First-principles data

formula, case, theory, Wiberg bond order from Cd to the ligand's carboxyl O, Wiberg bond order from Cd to the ligand's amine N, lowest Wiberg bond order from Cd to water, highest Wiberg bond order from Cd to water
[Cd(C₂H₄NO₂)(H₂O)₄]⁺ in aqueous solution, "octahedral, singlet, ligand bound by 1 amine N and 1 carboxyl O; ligand, in any protonation state: glycinate", ωB97M-V/SMD//B3LYP-D4 with no outer waters, 0.12, 0.18, 0.09, 0.10